Calculated properties

At the r²SCAN+rVV10 level, wurtzite AlN with Zr on 6.25% of the cation sites and compensating vacancies on 2.08% of the cation sites ((0001) film at +2% biaxial strain, one quasi-random Al44Zr3N48 cell) shows a volume per cation site of 21.81 Å³, a c/a ratio of 1.520, a mean internal parameter u of 0.3946 and a mean in-plane stress (positive if tensile) of 8.0 GPa.

According to DFT (r2SCAN), an O vacancy near the interface of amorphous Al2O3 on amorphous InGaZnO4 (0.4 Å into the amorphous Al2O3 from interface 2) (remark: one site in one model; shallow levels aren't counted; includes a wider rearrangement of the stack; a lower structure may be missing) has a stable charge across the gap of amorphous InGaZnO4 of 2 e.

According to r²SCAN with spin–orbit coupling + Boltzmann transport with a constant relaxation time, orthorhombic HfIrGe [Pnma] (r²SCAN meta-GGA geometry, axes labelled c, a, b from longest to shortest) (remark: the same calculation in r2SCAN missed its lab check on Hall coefficients for a constant mean free path; the mean Hall coefficient's sign depends on the scattering that is assumed) has an ordinary weak-field Hall coefficient at 295 K (negative if electron-like) (field along a) of 0.804 ×10⁻¹⁰ m³/C, an ordinary weak-field Hall coefficient at 295 K (negative if electron-like) (field along b) of 0.259 ×10⁻¹⁰ m³/C, an ordinary weak-field Hall coefficient at 295 K (negative if electron-like) (field along c) of 0.102 ×10⁻¹⁰ m³/C and an ordinary weak-field Hall coefficient at 295 K (negative if electron-like) (averaged over directions) of 0.388 ×10⁻¹⁰ m³/C.

According to rev-vdW-DF2, the reaction MoOCl4(g) + 2 H2O(g) → Mo(s) + 3/2 O2(g) + 4 HCl(g) (remark: this method missed its lab check, putting depositions too far uphill) has an electronic reaction energy of 8.07 eV, a reaction free energy with each gas at 1 bar (200 °C) of 6.12 eV, a reaction free energy with each gas at 1 bar (300 °C) of 5.79 eV and a reaction free energy with each gas at 1 bar (400 °C) of 5.46 eV.